* Mg4Pd7Si6 [Im-3m]: r²SCAN stiffness coefficient c11 218 GPa, stiffness coefficient c12 81.6 GPa, stiffness coefficient c44 74.9 GPa
* Sc2TaB6 [P6/mmm]: r²SCAN stiffness coefficient c11 600 GPa, stiffness coefficient c12 50.4 GPa, stiffness coefficient c13 99.0 GPa, stiffness coefficient c33 447 GPa, stiffness coefficient c44 248 GPa
* La4RhSe2S [P2/m]: r2SCAN+rVV10 stiffness coefficient c11 93.5 GPa, stiffness coefficient c12 54.2 GPa, stiffness coefficient c13 48.6 GPa, stiffness coefficient c22 121 GPa, stiffness coefficient c23 59.5 GPa, stiffness coefficient c33 107 GPa
* KFe2As2 [I4/mmm]: r²SCAN stiffness coefficient c11 75.8 GPa, stiffness coefficient c12 21.5 GPa, stiffness coefficient c13 21.6 GPa, stiffness coefficient c33 50.0 GPa, stiffness coefficient c44 19.0 GPa, stiffness coefficient c66 35.5 GPa